Calculated properties

compound & symmetry & functional & result \\
\hline
Cu4SnS4 & P21/c & r2SCAN meta-GGA & nearest-neighbour bond length d(Cu–S) 2.21 Å; nearest-neighbour bond length d(Sn–S) 2.44 Å \\
Ti2Nb6Sn & C2/m & r2SCAN meta-GGA & shortest Nb–Nb bond length 2.65 Å; nearest-neighbour bond length d(Ti–Nb) 2.81 Å; nearest-neighbour bond length d(Ti–Sn) 2.92 Å \\